Au2Al (Pnma) by r²SCAN -> mean vibrational wavenumber of the Au sublattice 81 1/cm, mean vibrational wavenumber of the Al sublattice 217 1/cm